SrNbO3 [Cmcm], at 5 GPa | revPBE | density of states within about 0.2 eV of the Fermi energy 0.336 states/eV per atom
FeInO₃ [#167] | DFT-PBE | density of states within about 0.2 eV of the Fermi energy 0.595 states/eV per atom | spin polarization ratio near the Fermi energy -48.25 % | maximum spin magnetic moment on a single atom 2.115 μB
Bi2SbTe3 [P-3m1], -1.6% biaxial strain in the (0001) plane | r²SCAN+rVV10 | density of states within about 0.2 eV of the Fermi energy 0.688 states/eV per atom
Ag₅CuSn₂ [#6], strained +3.38% in shear between [001] and [010] | DFT-PBEsol | density of states within about 0.2 eV of the Fermi energy 0.263 states/eV per atom | E(ε) − E(0) 2.136 meV atom⁻¹ | τ_shear 1.186 GPa
CGe₃PbSi₃ [#160], at p = 6 GPa | DFT-PBEsol | density of states within about 0.2 eV of the Fermi energy 0.244 states/eV per atom
CMo₂N₂Ta [#38] | DFT-r2SCAN | density of states within about 0.2 eV of the Fermi energy 0.357 states/eV per atom
BiSbTl₂ [#115] | DFT-PBEsol | density of states within about 0.2 eV of the Fermi energy 0.177 states/eV per atom | average Fermi velocity 5.892 10⁵ m/s
Hg₃S₂Se₂Zn [#139] | DFT (LDA) | density of states within about 0.2 eV of the Fermi energy 0.376 states/eV per atom
Bi₂MgPb [#123], -1.2% isotropic strain within the (001) plane | DFT-PBEsol | density of states within about 0.2 eV of the Fermi energy 0.509 states/eV per atom | average Fermi velocity 9.542 10⁵ m/s | average in-plane stress (tensile positive) -0.752 GPa
Cl₃Ni₃P₃Te [#146], +1.6% [0001] uniaxial strain | PBE+D3(BJ) | density of states within about 0.2 eV of the Fermi energy 0.651 states/eV per atom | E(ε) − E(0) 0.434 meV atom⁻¹ | uniaxial stress (tension positive) 0.488 GPa
Na₆Sn₂Zn [#12], +3.6% biaxial strain in (010), no Poisson relaxation | DFT-PBE | density of states within about 0.2 eV of the Fermi energy 0.139 states/eV per atom
LiMoN2 [R3m], +2% biaxial strain in the (10-10) plane | DFT (LDA) | density of states within about 0.2 eV of the Fermi energy 0.644 states/eV per atom | average Fermi velocity 2.881 10⁵ m/s